Task: estimate the TASK on r²SCAN+rVV10 geometries result for a shorted capacitor of wurtzite Al0.67Sc0.33N (0001) between Pt(111) electrodes (8 cation planes thick, ordered alloy with zigzag chains of the rarer cation, fcc Pt strained to fit the film, abrupt single-domain model, with Ta in place of the metal of the electrode's first plane at its top interface, polarized away from the top interface) (remark: not checked against measurements; an electrode reconstructed).
Answer: shift of the top interface's electron barrier from the unmodified interface's -1.25 eV